With r²SCAN on HSE06 geometries, we obtain for a Mn-for-B substitution (MnB) in BN in F-43m (charge 0, spin 2, about D2d symmetry, nucleus: B with 4 N at 1.55 to 1.57 Å, 4.44 Å from the atom with the most spin, mean of 12 alike) (remark: the ground state is unsure; in a test radical the isotropic part was over 25% off the all-electron value) an isotropic hyperfine parameter a for ¹¹B of 0.03 MHz and a ¹¹B anisotropic hyperfine constant b (A∥ = a + 2b) of 0.28 MHz.
Calculations on Si on Mo's site in MoC in P-6m2 with optB86b-vdW on r²SCAN geometries (remark: not checked against measurements) yield a dissolution energy of Si with elemental bulk Si and Mo as reference states of 4.01 eV.
Calculations on the Au–Ga complex (AuSi–GaSi) in Si (charge 0, spin 1, about C3v symmetry, nucleus: Si with 4 Si at 2.35 to 2.36 Å, 7.72 Å from the atom with the most spin, mean of 6 alike) with HSE06 hybrid DFT (remark: the ground state is unsure; the isotropic part lacks core polarization) yield a ²⁹Si principal hyperfine coupling constant (smallest in magnitude) of -2.01 MHz, a ²⁹Si A-tensor principal component of second-largest magnitude of -2.13 MHz and a largest-magnitude principal value of the ²⁹Si hyperfine tensor of -4.93 MHz.
Calculations on gaseous BHEt2 (name: diethylborane) with G0W0@ωB97X-D3(BJ)//ωB97X-D3(BJ) yield an ionization energy of occupied level 7, counted from the highest, degenerate levels grouped of 15.4 eV and an ionization energy of occupied level 8, counted from the highest, degenerate levels grouped of 16.2 eV.
Calculations on an O atom (bonded to 1 In and 2 Ga at 1.84 to 2.17 Å) in amorphous In-Ga oxide (In:Ga = 1:2) (defect-free, quenched sample 6) with r2SCAN meta-GGA (remark: such values missed their lab check; a learned potential made the glass) yield an electric quadrupole coupling constant C_Q of the O-17 nucleus of -5.41 MHz and a η (EFG) of 0.83.
With r2SCAN meta-GGA, we obtain for an O atom (bonded to 3 In and 1 Ga; 3.96 Å from the defect) at interstitial H (charge +1; as a hydroxyl; nearest metals Ga at 2.4 Å, In at 2.6 Å, Ga at 2.8 Å, Ga at 2.9 Å and In at 3.0 Å) in amorphous oxide of In and Ga in the atomic ratio 2:1 (remark: such values missed their lab check; a learned potential made the glass; the sign means little, as η is near 1) an electric quadrupole coupling constant C_Q of the O-17 nucleus of -1.97 MHz and a η (EFG) of 0.90.
With GGA-PBEsol, we obtain for Ru replacing Ni at the Σ7 (321) symmetric tilt boundary about [-111] in CsCl-type NiAl (one solute atom per 0.92 nm²) (remark: not checked against measurements) a Δ(2γ_int) per solute atom in the Rice-Wang model, solute at its most stable site on either fracture surface (negative = embrittling) of 0.08 eV.
Calculations on an isolated Os⁰–Tl⁰ atom pair (lowest electronic state found, head-on collision, by centre-of-mass energy) with scalar-relativistic PBE0 (remark: not checked against measurements) yield a r_min(E = 300 eV) of 1.034 angstrom, a r_min(E = 1000 eV) of 0.788 angstrom and a r_min(E = 3000 eV) of 0.594 angstrom.
Calculations on gaseous AlMe2(iBu) (name: isobutyldimethylaluminium) with G0W0@ωB97X-D3(BJ)//ωB97X-D3(BJ) (remark: not checked against measurements) yield an ionization energy of occupied level 14, counted from the highest, degenerate levels grouped of 21.5 eV, an ionization energy of occupied level 15, counted from the highest, degenerate levels grouped of 21.9 eV, an ionization energy of occupied level 16, counted from the highest, degenerate levels grouped of 22.3 eV and an ionization energy of occupied level 17, counted from the highest, degenerate levels grouped of 25.2 eV.
With HSE06 on r²SCAN+rVV10 geometries, we obtain for Hf-doped zinc-blende ZnO (4.17% of cation sites) with 4.17% compensating cation vacancies (stress-free, one quasi-random Zn44Hf2O48 cell) (remark: this method missed its lab check) a computed band gap (counting any defect levels) of 2.15 eV.
Calculations on a Si atom (bonded to 3 C and Cl) of intact adsorbed SiMe3Cl on amorphous HfO₂ bearing 6.7 fluorine atoms per square nanometer (coverage 0.84 per nm²) with r²SCAN ΔSCF on r²SCAN+rVV10 geometries (remark: its lab check passed, but had no case like this; one small patch, and a learned potential made the glass; the surface is metastable, as it has a lower form) yield a binding energy Eb of the silicon 2p3/2 level with respect to the vacuum level of the surface without adsorbates (calibrated to one measured line) of 107.23 eV.
With HSE06 hybrid DFT, we obtain for Zn on Si's site near the interface of amorphous SiO2 on amorphous InGaZnO4 (0.5 Å into the amorphous SiO2 from interface 2, at a site bonded to 4 O, Fermi level at the VBM of amorphous InGaZnO4, against hcp Zn and Si) (remark: one site in one model; includes a wider rearrangement of the stack; not converged with the cell's size; a hybrid's energy for a metal is a doubtful reference; not checked against measurements) a defect formation energy E_f for q = -1 of 8.65 eV and a defect formation energy E_f for q = -2 of 10.10 eV.
Calculations on the reaction O-BCl2* + H2O → O-BCl(OH)* + HCl (co-reactant's ligand exchange; following O-H* + BCl3 → O-BCl2* + HCl; the grafted B is bonded to one O and one OH of the surface) on amorphous InGaZnO₄ with 6.9 OH/nm² (1.16 nm² cell) with ωB97M-V//r²SCAN+rVV10 (remark: not checked against measurements; one patch of a glass that a learned potential made; the starting surface has a lower form) yield an energy of the separated products relative to the separated reactants, at the best site found of -0.31 eV.
Calculations on an O atom (bonded to 1 In and 2 Ga at 1.85 to 2.12 Å) in a-In–Ga–Zn–O with cation ratio In:Ga:Zn = 5:1:3 (defect-free, quenched sample 5) with r2SCAN meta-GGA (remark: such values missed their lab check; a learned potential made the glass) yield an electric quadrupole coupling constant C_Q of the O-17 nucleus of 5.31 MHz and a η (EFG) of 0.58.
Calculations on K diffusing by the vacancy mechanism in CoSi₂ in Fm-3m (on Si's site, paired with a vacancy of Si) with PBEsol on r²SCAN geometries (remark: not checked against measurements; an upper bound; activation energies built on it missed their lab check) yield a migration barrier in all three dimensions of 3.39 eV.
With optB88-vdW//rev-vdW-DF2, we obtain for CH₃CHNCH₃* → CH₃CNCH₃* + H*, Al/Cu-terminated θ-CuAl₂(101) (remark: not checked against measurements) a ΔE of reaction with adsorbates at infinite separation of 0.19 eV.
With RPBE, we obtain for diffusion of the interstitial F along the Σ5 (310)[001] symmetric tilt grain boundary in L12 Al3Sc (remark: not checked against measurements) a [1-30] migration barrier of 1.25 eV.
With r2SCAN meta-GGA, we obtain for a Ga atom (bonded to 4 O; 3.52 Å from the defect) at an O vacancy (charge +2; the missing O was bonded to 2 Ga and 2 Zn; nearest metals Ga at 2.2 Å, Zn at 2.4 Å, Ga at 2.4 Å, Zn at 2.7 Å and Zn at 2.8 Å) in amorphous oxide of Ga and Zn in the atomic ratio 2:1 (remark: such values missed their lab check; a learned potential made the glass) a C_Q(⁷¹Ga) of -11.8 MHz and a η (EFG) of 0.88.
With r²SCAN+rVV10//rev-vdW-DF2, we obtain for the reaction Mo(HBr)(NH)Br3* → Mo(NH)Br3* + HBr* on Mo/N-terminated β-Mo2N(001) (remark: the same calculation in rev-vdW-DF2 missed its lab check) an activation energy from the adsorbed reactant of 0.81 eV.
Calculations on an Au-for-Ga substitution (AuGa) in GaN (charge +1, spin 3/2, about C3v symmetry, nucleus: N with 4 Ga at 1.94 to 1.95 Å, 4.92 Å from the atom with the most spin, mean of 3 alike) with HSE06 hybrid DFT yield a principal component of A(¹⁴N) with the smallest absolute value of 0.39 MHz, a ¹⁴N principal hyperfine coupling constant (middle by magnitude) of 0.41 MHz, a principal ¹⁴N hyperfine coupling constant of largest magnitude of 1.81 MHz and a core-polarization contribution to the ¹⁴N isotropic hyperfine coupling constant of -0.43 MHz.
With RPBE//rev-vdW-DF2, we obtain for the surface reaction CHCHCCHCHCHCC_ads → CHCCHCHCHCC_ads + CH_ads over Rh(100) an activation energy from the adsorbed reactant of 1.23 eV.
Calculations on gaseous NbMe5 (name: pentamethylniobium) with G0W0@ωB97X-D3(BJ)//ωB97X-D3(BJ) (remark: not checked against measurements) yield an ionization energy of occupied level 1, counted from the highest, degenerate levels grouped of 9.2 eV, an ionization energy of occupied level 2, counted from the highest, degenerate levels grouped of 10.1 eV, an ionization energy of occupied level 3, counted from the highest, degenerate levels grouped of 10.7 eV, an ionization energy of occupied level 4, counted from the highest, degenerate levels grouped of 12.4 eV, an ionization energy of occupied level 5, counted from the highest, degenerate levels grouped of 13.1 eV and an ionization energy of occupied level 6, counted from the highest, degenerate levels grouped of 13.5 eV.
With RPBE//rev-vdW-DF2, we obtain for the reaction Ru(Cp)* → Ru(cyclo[CCHCHCHCH])* + H* on Al/Ru-terminated RuAl(110) (remark: this method puts whole depositions too far uphill; an adsorbate's ring lies on the surface, and has nearly left its metal) a ΔE of reaction with adsorbates at infinite separation of 0.44 eV.
With r²SCAN+rVV10//rev-vdW-DF2, we obtain for SiH2SiH2 adsorbed on Ni-terminated δ-Ni2Si(100) (axes b < a < c) precovered with 2.9 PF3 per nm² (1.05 nm² cell) (remark: the same calculation in rev-vdW-DF2 missed its lab check on clean surfaces; the layer rearranges into a higher form than its reference, and a lower one may exist) a formation energy (reference species: SiH₄(g), H₂(g)) of -2.44 eV and a change in adsorption energy relative to the clean surface (positive = weaker binding) of 0.36 eV.
With rev-vdW-DF2, we obtain for the band of the skeletal bend at Ti bonded to six O (mixed with the symmetric Hf-O stretch of O bonded to Hf and two Ti; one mode per cell) at the reacting site after the step HfCl4 → HfCl3* + Cl* on clean rutile TiO₂(110) (1.1 nm² cell) (remark: not checked against measurements; the product may have lower forms) an IR band intensity per simulation cell (electric field along the surface normal) of 95 km/mol.
With ωB97M-V/SMD//B3LYP-D4 with no outer waters, we obtain for [Mn(CH₂N₅)(OH)(H₂O)₄](aq) (distorted octahedral, sextet, ligand bound by 1 ring N; ligand, in any protonation state: 5-aminotetrazolate) a Mn charge in Knizia's intrinsic atomic orbital scheme of 1.42 e, an intrinsic atomic orbital charge on the 5-aminotetrazolate ligand of -0.81 e, an average IAO charge per water ligand of 0.04 e, an IAO charge on the hydroxide ligand of -0.76 e, a partial charge on the most positive H atom from intrinsic atomic orbital analysis of 0.428 e and an atomic spin population of manganese of 4.79.
Calculations on an O atom (bonded to 1 H at 1.00 Å, 1 C at 1.49 Å and 1 Si at 1.90 Å; bonded to the added H; 0.6 Å into the amorphous SiO2 from the interface) at an O vacancy with added H (charge +1; 0.7 Å into the amorphous SiO2 from the interface) in a stack of SiO₂/4H-SiC(11-20) interface with PBEsol ΔSCF on HSE06 geometries (remark: atoms' shifts narrowly missed their lab check; one small model of the interface; the passivant doesn't stay bonded at the defect) yield an O 1s binding energy shift with respect to the same atom without the defect of 2.80 eV, a ΔEB^initial(O 1s) vs. the same atom without the defect of 2.76 eV and a final-state (screening) contribution to the O 1s binding energy shift relative to the same atom in the defect-free structure of 0.04 eV.
With ωB97X-D3(BJ), we obtain for SiHCl₃ + GeH₃ → SiHCl₂ + GeH₃Cl (abstraction, gas phase) a newly formed Ge–Cl bond distance in product 2 of 2.15 angstrom, a MBO of the newly formed Ge–Cl bond in product 2 of 1.01 and a net charge on Ge in the second product from Hirshfeld population analysis of 0.33 e.
With PBE0-D3(BJ)//ωB97X-D3(BJ), we obtain for the gas-phase ligand exchange MoOCl3 + Zn(C2H5)2 → MoO(C2H5)Cl2 + Zn(C2H5)Cl (remark: not checked against measurements; a lower saddle may exist) a H(TS) − H(separated reactants) at 298 K on the doublet (S = 1/2) surface of -18.5 kJ/mol.
Calculations on substitutional Ir (IrGe) in Ge (neutral, 1 unpaired electron, 1e20 defects/cm³) with r²SCAN + T-matrix and Boltzmann transport (remark: this method missed its lab check; leaves out scattering by the defect's spin or reorientation) yield a κ_lat at room temperature with boundary scattering (L = 20 nm) of 6.30 W/m·K, a κ_lat at room temperature with boundary scattering (L = 100 nm) of 11.2 W/m·K and a κ_lat at room temperature with boundary scattering (L = 1000 nm) of 17.1 W/m·K.
With LAK on r²SCAN geometries, we obtain for an O atom (bonded to 4 In; to 3 In without the defect; 3.42 Å from the defect) at interstitial H (charge -1; as a hydroxyl; nearest metals Zn at 2.4 Å, In at 2.6 Å, In at 2.6 Å, In at 2.7 Å and In at 2.9 Å) in amorphous oxide of In and Zn in the atomic ratio 5:1 (remark: such values missed their lab check; a learned potential made the glass; metals trap two of the electrons, and in HSE06 such forms are almost never as stable as charge +1; includes a lasting rearrangement of the glass; the sign means little, as η is near 1) an electric quadrupole coupling constant C_Q of the O-17 nucleus of -2.40 MHz.
Calculations on a C atom (bonded to 6 Ti at 2.02 to 2.15 Å; 3.0 Å from the defect's centre; 2.1 Å into the electrode from the electrode's other outer plane) at interstitial F (4.1 Å into the electrode from the electrode's outer plane) in a stack of monoclinic HfO2(001) between Ti3AlC(001) electrodes with LAK ΔSCF on r²SCAN geometries (remark: atoms' shifts narrowly missed their lab check; one small model of the interface; the stack's own moments are left out) yield a C 1s binding energy shift with respect to the same atom without the defect of 0.07 eV.